Simulation summary

Q: What does RPBE//r2SCAN+rVV10 give for the reaction Ni(C2H5)* + F* + Zn(C2H5)2(g) → Ni(C2H5)2* + ZnF(C2H5)(g) at a top Ni atom (originally bonded to 5 F) on (110) surface of NiF₂ (1.20 nm^2 surface supercell) (remark: not checked against measurements; electrons also move or pair)?
A: The reaction energy of the ligand's uptake is 1.09 eV.

Q: What does LAK on r2SCAN geometries give for an O atom (bonded to 3 In; 3.58 Å from the defect) at an O vacancy holding two H (charge 0; as two H on metals; the missing O was bonded to 3 In; nearest metals In at 2.2 Å, In at 2.3 Å, In at 2.4 Å, In at 3.2 Å and In at 3.2 Å) in glassy In₂O₃ (remark: such values missed their lab check; a learned potential made the glass)?
A: The quadrupole coupling C_Q of ¹⁷O is 4.20 MHz.

Task: estimate the G0W0@ωB97X-D3(BJ)//ωB97X-D3(BJ) result for gaseous SiH2(OH)2 (name: dihydroxysilane).
Answer: binding energy of occupied level 1 (counted from the highest, with levels of like energy grouped) 12.0 eV, binding energy of occupied level 2 (counted from the highest, with levels of like energy grouped) 12.4 eV, binding energy of occupied level 3 (counted from the highest, with levels of like energy grouped) 12.7 eV, binding energy of occupied level 4 (counted from the highest, with levels of like energy grouped) 14.4 eV, binding energy of occupied level 5 (counted from the highest, with levels of like energy grouped) 14.5 eV and binding energy of occupied level 6 (counted from the highest, with levels of like energy grouped) 15.4 eV

Task: estimate the HISS result for a V_O–H complex near the m-HfO₂(001)/a-SiO₂ interface (1.5 Å from interface 1 in m-HfO₂) (remark: one site in one model; a metastable level in HSE06; the defect moves or rebonds away from this site; includes a wider rearrangement of the stack; the same calculation in HSE06 missed its lab check).
Answer: transition level above valence band of monoclinic HfO2 (0/-1) 5.32 eV

Task: estimate the HSE06 hybrid DFT result for a K substitutional on Ga (KGa) in GaN (charge -1, spin 1/2, about Cs symmetry, nucleus: Ga with 4 N at 1.93 to 1.96 Å, 1.96 Å from the atom with the most spin) (remark: the isotropic part lacks core polarization).
Answer: principal ⁶⁹Ga hyperfine value (smallest in size) -73.3 MHz, principal ⁶⁹Ga hyperfine value (middle in size) -78.1 MHz and principal ⁶⁹Ga hyperfine value (largest in size) -83.4 MHz

Task: estimate the PBEsol on HSE06 geometries result for vanadium (V, which isn't a vacancy) on C's site in C (Fd-3m) (charge 0, spin 1/2, about D2d symmetry, nucleus: C with 4 C at 1.53 to 1.55 Å, 4.37 Å from the atom with the most spin, mean of 8 alike) (remark: not a gapped ground state in this method).
Answer: isotropic ¹³C hyperfine coupling a 1.16 MHz, axial ¹³C hyperfine coupling b (A∥ = a + 2b) 0.23 MHz and net spin on the atom (in its Voronoi cell) 0.000 electrons

Task: estimate the PBEsol ΔSCF on HSE06 geometries result for an N atom (bonded to 3 Si at 1.73 to 1.83 Å; 3.2 Å from the defect's centre; 0.3 Å into the amorphous SiO2 from the interface) at a Si dangling bond (backed by three Si) with N in place of the Si (charge 0; 1.8 Å into the Si from the interface) in a stack of N-incorporated SiO₂ on Si(001) (remark: atoms' shifts narrowly missed their lab check; one small model of the interface).
Answer: core-level N 1s binding energy (from the valence band maximum of Si, calibrated to one measured line) 398.02 eV

Q: What does r2SCAN meta-GGA give for a Ni substitutional on Ga (NiGa) in AlGa₃P₄ (P4̄3m) (alloy with ordered site occupancies)?
A: The unpaired electrons (charge 0) is 3, the unpaired electrons (charge -1) is 2, the unpaired electrons (charge -2) is 1, the local moment on the Ni atom (charge 0, in its PAW sphere) is 1.31 μB, the local moment on the Ni atom (charge -1, in its PAW sphere) is 1.16 μB and the local moment on the Ni atom (charge -2, in its PAW sphere) is 0.69 μB.

Task: estimate the PBEsol on rescaled r2SCAN geometries result for an isolated [110] nanowire with a diameter of 0.65 nm, made of Ta₂Si (I4/mcm) (18 atoms per unit cell, composition Ta₁₂Si₆).
Answer: largest atomic magnetic moment 0.17 μB, lowest atomic magnetic moment (negative if opposed to the largest) -0.17 μB and net sum of the atomic magnetic moments (per 18-atom cell) 0.00 μB

Q: What does TASK on r2SCAN+rVV10 geometries give for a shorted capacitor of wurtzite Al₀.₆₇Sc₀.₃₃N (0001) on Mo(110) and under Al(111) (8 cation planes thick, ordered alloy with zigzag chains of the rarer cation, bcc Mo and fcc Al strained to fit the film, abrupt single-domain model, at the top electrode) (remark: the same calculation in r2SCAN+rVV10 missed its lab check; an electrode reconstructed; includes any change in the interface's bonding)?
A: The change in the electron barrier on polarization switching (pointing away from the electrode minus toward it) is -0.16 eV.

Task: estimate the LC-ωPBE-D3(BJ)/SMD//B3LYP-D4 with no outer waters and a literature proton hydration energy result for the aqueous reduction reaction [Cu(C₆H₄O₂)₂]²⁻ + e⁻ ⟶ [Cu(C₆H₄O₂)₂]³⁻ (ligand, in any protonation state: catecholate) (remark: the same calculation in ωB97M-V/SMD missed its lab check; the method's mean absolute error on like measurements is 0.44 V).
Answer: standard reduction potential vs SHE -1.40 V

Q: What does DD-r2SCAN give for a H interstitial defect (Hᵢ) in Cu₂O (Pn3̄m) (overall spin moment 1 μB when the defect charge is 0, 0 μB when it is -1, metastable arrangement when it is 0)?
A: The transition level above valence band (0/-1) is 1.01 eV and the transition level below conduction band (0/-1) is 1.13 eV.